Computed values

Q: What does SevenNet-0 (machine-learned potential) give for Sc4Ag2PdAl in #166 (remark: without LO-TO splitting)?
A: The highest zone-center phonon is 210 cm-1.